Task: estimate the LDA result for a 2D sheet of 4H-S₂Sn (5 layers) (remark: doubtful).
Answer: E_vac − E_CBM 5.7 eV
As measured, S2Sn (P-3m1) has an electron affinity of 4.16 eV (single crystal, 300 K, slight surface contamination, possible band bending, XPS and IPES).

Task: estimate the r2SCAN+D3(BJ)-ATM result for neutral antisite selenium on the molybdenum sublattice (Se_Mo) in MoS₂Se₂Ta (space group P6̄m2) (24-atom cell).
Answer: DOS within ~0.4 eV of EF 0.481 states/eV per atom